First-principles data

DFT-r2SCAN gives Rh₂RuTa₃ (P4/mmm, tetragonal) a formation enthalpy of -0.42 eV atom⁻¹.
r2SCAN+rVV10 predicts that Ca2Bi3 (Immm) has a formation enthalpy of -0.73 eV atom⁻¹.
r2SCAN+rVV10 gives Y₃LaSe₆ (P2₁/m, monoclinic) a formation enthalpy of -2.25 eV atom⁻¹.
r2SCAN+rVV10 gives YPr₂Cs₃Se₆ (C2/m, monoclinic) a formation enthalpy of -2.03 eV atom⁻¹.